Computed values

CaMgIn2 (Fm-3m, No. 225) was studied in PET-OMAD-S (machine-learned potential) (remark: without LO-TO splitting), where its highest-frequency Γ mode without LO–TO splitting equals 184 cm⁻¹. MoCo (P4/mmm) was studied in PBEsol (remark: without LO-TO splitting), where its highest-frequency Γ mode without LO–TO splitting equals 237 cm⁻¹. Within r2SCAN, Li2GaBS4 (I-4, No. 82) (remark: without LO-TO splitting) is found to have a highest-frequency Γ mode without LO–TO splitting of 625 cm⁻¹. Within PBEsol, wurtz-stannite Ag2ZnSiS4 (+2% biaxial strain parallel to (001), zero out-of-plane strain) (remark: without LO-TO splitting) is found to have a highest-frequency Γ mode without LO–TO splitting of 500 cm⁻¹.